{"formula": "Ni6Pt2Ge", "sg": "C2/m", "xc": "r²SCAN", "magnetic moment on the platinum atom [Bohr magnetons]": 0.26}